## cubic perovskite O3SrW
PET-MAD-S 1.6 (machine-learned potential) results
mean atomic volume: 12.7 Å^3/atom